First-principles data

## Co2Ga3 (P-3m1), -1% uniaxial strain along [0001]
PBEsol results
volume per atom: 13.4 Å3/atom

## Cs2PbHgCl6 (P4/mmm), P4/mmm order with 67% unlike pairs
HSE06 results
volume per atom: 33.6 Å3/atom

## BAl2N2As (P3m1, no. 156)
r2SCAN results
volume per atom: 11.7 Å3/atom

## BiZnPTe (R-3m), +1% biaxial strain in the (0001) plane
rev-vdW-DF2 results
volume per atom: 26.4 Å3/atom

## Ga2TaSbO8 (Cmmm), at 6 GPa
vdW-DF-C09 results
volume per atom: 10.8 Å3/atom

## V6AlGa (P-4m2)
r2SCAN results
volume per atom: 13.6 Å3/atom

## L12 Ni3Ge
HSE06 results
volume per atom: 11.0 Å3/atom

## IrMnO4 (P2_1, no. 4)
rVV10 results
volume per atom: 11.7 Å3/atom

## Mo4Ti5 (P-3m1, no. 164), under biaxial strain of -2.4% in the (10-10) plane
HSE03 results
volume per atom: 15.6 Å3/atom

## Ta4CO2N (P4/mmm)
r2SCAN results
volume per atom: 11.6 Å3/atom

## AlAg2BO4 (I-4, no. 82)
r2SCAN results
volume per atom: 10.9 Å3/atom

## In7As3Sb4 (R3, no. 146)
r2SCAN results
volume per atom: 32.2 Å3/atom